Computed values

1. hydroxylated wurtzite ZnO(0001), with 5.6 bridging OH per nm², surface Zn atom (bonded to 3 O, and to I of the adsorbate; 1.4 Å below the adsorbate-free surface's top heavy atom) beside the adsorbed product of the step O-H* + SnI4 → O-SnI3* + HI, coverage 0.92 per nm²: HSE06 ΔSCF on r2SCAN+rVV10 geometries (remark: its lab check passed, but had no case like this; the slab has an unscreened polarization field; the slab's own field lowers the top's lines by roughly 0.2 eV against the substrate's; its calibration, in a metal, may not carry over; the product may have lower forms) core-level Zn 2p3/2 binding energy (from the vacuum level of the adsorbate-free surface, calibrated to one measured line) 1024.39 eV